First-principles data

- a-HfO2 with a surface OH coverage of 6.7 per nm², reaction C4H4N* + H2O → pyrrole + OH* at a full inhibitor layer of pyrrole (bound by pyrrole + OH* → C4H4N* + H2O; 3.3 per nm²), 1.19 nm² cell: r2SCAN+rVV10 (remark: one patch of a glass that a learned potential made) dTS(H–N) of the bond formed in the reaction 1.41 Å, dTS(O–Hf) of the bond formed in the reaction 2.16 Å, O–H separation at the saddle point for the bond that breaks 1.11 Å, N–Hf separation at the saddle point for the bond that breaks 2.57 Å, lower bound for the imaginary normal-mode frequency of the first-order saddle point 546 1/cm, ZPE correction to the transition-state energy, relative to the separated reactants 0.02 eV